Computed values

| formula | system | functional | remark | result |
|---|---|---|---|---|
| reaction cyclo[CH(SiH)CHCHCHCH]* → (Cp)* + SiH* on Si-terminated ZrSi2(021) (axes c < a < b) | - | harmonic transition-state theory on rev-vdW-DF2 | this method missed its lab check on barriers | log10(k_1/s⁻¹), forward step, T = 200 °C 10.8; log10(k_1/s⁻¹), forward step, T = 300 °C 11.4; log10(k_1/s⁻¹), forward step, T = 400 °C 11.8; lg(k_rev/s⁻¹) at 300 °C, site-normalised, unit coverages 6.2 |
| reaction Mo((CH3)3CN)2(N(CH3)2)* → Mo((CH3)3CN)(N(CH3)2)* + (CH3)3CN* on Si-terminated tetragonal MoSi2(112) | - | harmonic transition-state theory on RPBE//rev-vdW-DF2 | a lower path, on which other bonds change too, may exist | log10(k_1/s⁻¹), forward step, T = 200 °C 4.1; log10(k_1/s⁻¹), forward step, T = 300 °C 5.8; log10(k_1/s⁻¹), forward step, T = 400 °C 6.9; lg(k_rev/s⁻¹) at 300 °C, site-normalised, unit coverages -2.0 |
| decomposition of chemisorbed or physisorbed CH3CHCH to surface-bound CH3CCH and H on Al/Sc-terminated Al3Sc(111) | - | harmonic transition-state theory on rev-vdW-DF2 | this method missed its lab check on barriers | log10(k_1/s⁻¹), forward step, T = 200 °C 8.7; log10(k_1/s⁻¹), forward step, T = 300 °C 9.3; log10(k_1/s⁻¹), forward step, T = 400 °C 9.7; lg(k_rev/s⁻¹) at 300 °C, site-normalised, unit coverages 6.3 |
| elementary step *Al(acac)Cl2 → *AlCl2 + *acac on IrAl(110) (Al/Ir-terminated) | acac: acetylacetonate | harmonic transition-state theory on RPBE//rev-vdW-DF2 | the reactant is unbound in this method, so this means little | log10(k_1/s⁻¹), forward step, T = 200 °C 10.5; log10(k_1/s⁻¹), forward step, T = 300 °C 11.3; log10(k_1/s⁻¹), forward step, T = 400 °C 11.9 |
| the reaction MoO2Cl2* + Si* → MoO2Cl* + SiCl* on Mo(110) | - | harmonic transition-state theory on r²SCAN+rVV10//rev-vdW-DF2 | the same calculation in rev-vdW-DF2 missed its lab check on barriers; only an estimate, as no saddle converged | log10 k_fwd (s⁻¹ per site, unit coverages) at 200 °C -3.9; log10 k_fwd (s⁻¹ per site, unit coverages) at 300 °C -1.0; log10 k_fwd (s⁻¹ per site, unit coverages) at 400 °C 1.1; lg(k_rev/s⁻¹) at 300 °C, site-normalised, unit coverages 2.7 |
| cyclo[CCCH2CHCCHCHCH2]* + * → cyclo[CCCH2CHCCCHCH2]* + H* over Rh(211) | - | harmonic transition-state theory on optB88-vdW//rev-vdW-DF2 | the same calculation in rev-vdW-DF2 missed its lab check on barriers | log10(k_1/s⁻¹), forward step, T = 200 °C 10.5; log10(k_1/s⁻¹), forward step, T = 300 °C 11.0; log10(k_1/s⁻¹), forward step, T = 400 °C 11.3; lg(k_rev/s⁻¹) at 300 °C, site-normalised, unit coverages 7.5 |
| reaction of adsorbed cyclo[CCHCHCHCHCH] with adsorbed O to adsorbed cyclo[CCCHCHCHCH] and OH on Ru(10-11) | - | harmonic transition-state theory on r²SCAN+rVV10//rev-vdW-DF2 | the same calculation in rev-vdW-DF2 missed its lab check on barriers | log10 k_fwd (s⁻¹ per site, unit coverages) at 200 °C -2.6; log10 k_fwd (s⁻¹ per site, unit coverages) at 300 °C 0.2; log10 k_fwd (s⁻¹ per site, unit coverages) at 400 °C 2.2; lg(k_rev/s⁻¹) at 300 °C, site-normalised, unit coverages 2.8 |
| ring cleavage of surface-bound cyclo[C(CH3)(O)CHCHCHCH] to give the open-chain species CH3C(O)CHCHCHCH* on Ir(111) | - | harmonic transition-state theory on rev-vdW-DF2 | this method missed its lab check on barriers | log10(k_1/s⁻¹), forward step, T = 200 °C 6.0; log10(k_1/s⁻¹), forward step, T = 300 °C 7.4; log10(k_1/s⁻¹), forward step, T = 400 °C 8.3; log10 of the reverse rate coefficient in s⁻¹ at 300 °C 4.9 |
| decomposition of chemisorbed or physisorbed AlCl2I to surface-bound AlClI and Cl on Al/Ni-terminated NiAl(110) | - | harmonic transition-state theory on optB88-vdW//rev-vdW-DF2 | the same calculation in rev-vdW-DF2 missed its lab check on barriers; a pose with a barely broken bond is lower | log10(k_1/s⁻¹), forward step, T = 200 °C 7.8; log10(k_1/s⁻¹), forward step, T = 300 °C 8.7; log10(k_1/s⁻¹), forward step, T = 400 °C 9.3 |
| the reaction CH3N(CH3)CHC(CH2)O* → CH3N(CH2)CHC(CH2)O* + H* on Cu(111) | - | harmonic transition-state theory on optB88-vdW//rev-vdW-DF2 | the same calculation in rev-vdW-DF2 missed its lab check on barriers | log10(k_1/s⁻¹), forward step, T = 200 °C 5.3; log10(k_1/s⁻¹), forward step, T = 300 °C 6.6; log10(k_1/s⁻¹), forward step, T = 400 °C 7.6; lg(k_rev/s⁻¹) at 300 °C, site-normalised, unit coverages 10.6 |
| the reaction CH3C(CH2)NCHC* → CH3C(CH)NCHC* + H* on Si-terminated CoSi2(111) | - | harmonic transition-state theory on optB88-vdW//rev-vdW-DF2 | the same calculation in rev-vdW-DF2 missed its lab check on barriers | log10(k_1/s⁻¹), forward step, T = 200 °C 11.4; log10(k_1/s⁻¹), forward step, T = 300 °C 11.7; log10(k_1/s⁻¹), forward step, T = 400 °C 12.0; lg(k_rev/s⁻¹) at 300 °C, site-normalised, unit coverages 7.4 |
| amidinate ligand transfer to the Ni(111) surface (NiO(Me-amd)* → NiO* + Me-amd*) | Me-amd: N,N'-dimethylacetamidinate | harmonic transition-state theory on rev-vdW-DF2 | this method missed its lab check on barriers | log10(k_1/s⁻¹), forward step, T = 200 °C 5.1; log10(k_1/s⁻¹), forward step, T = 300 °C 6.6; log10(k_1/s⁻¹), forward step, T = 400 °C 7.6; lg(k_rev/s⁻¹) at 300 °C, site-normalised, unit coverages 11.0 |
| CHNH2* → CHNH* + H* on the N-terminated ε-TaN(10-11) surface | - | harmonic transition-state theory on RPBE//rev-vdW-DF2 | - | log10(k_1/s⁻¹), forward step, T = 200 °C 4.6; log10(k_1/s⁻¹), forward step, T = 300 °C 6.0; log10(k_1/s⁻¹), forward step, T = 400 °C 7.0; lg(k_rev/s⁻¹) at 300 °C, site-normalised, unit coverages -4.5 |
| splitting of surface-bound SiI3OC(CH3)(CHC(CH3)(O)) into surface-bound acac and SiI3 fragments on the RhSi(011) slab terminated by silicon (structure type MnP, cell edges b < a < c) | acac: acetylacetonate | harmonic transition-state theory on RPBE//rev-vdW-DF2 | a lower, chelated state may have been missed; only an estimate, as no saddle converged; a reactant or product has no intact minimum; further bonds break past the saddle | log10(k_1/s⁻¹), forward step, T = 200 °C 7.8; log10(k_1/s⁻¹), forward step, T = 300 °C 8.6; log10(k_1/s⁻¹), forward step, T = 400 °C 9.2 |
| reaction TiCpN* → Ti(Cp)* + N* on N/Ti-terminated TiN(100) | - | harmonic transition-state theory on r²SCAN+rVV10//rev-vdW-DF2 | the same calculation in rev-vdW-DF2 missed its lab check on barriers | log10(k_1/s⁻¹), forward step, T = 200 °C -18.7; log10(k_1/s⁻¹), forward step, T = 300 °C -13.0; log10(k_1/s⁻¹), forward step, T = 400 °C -9.0; lg(k_rev/s⁻¹) at 300 °C, site-normalised, unit coverages 11.7 |
| *AlH3F + *RuF4 → *RuHF4 + *AlH2F on Al-terminated RuAl(100) | - | harmonic transition-state theory on r²SCAN+rVV10//rev-vdW-DF2 | the same calculation in rev-vdW-DF2 missed its lab check on barriers; the barrier may be too low, as DFT didn't follow the whole path | log10 k_fwd (s⁻¹ per site, unit coverages) at 200 °C -6.9; log10 k_fwd (s⁻¹ per site, unit coverages) at 300 °C -3.3; log10 k_fwd (s⁻¹ per site, unit coverages) at 400 °C -0.7; lg(k_rev/s⁻¹) at 300 °C, site-normalised, unit coverages 4.4 |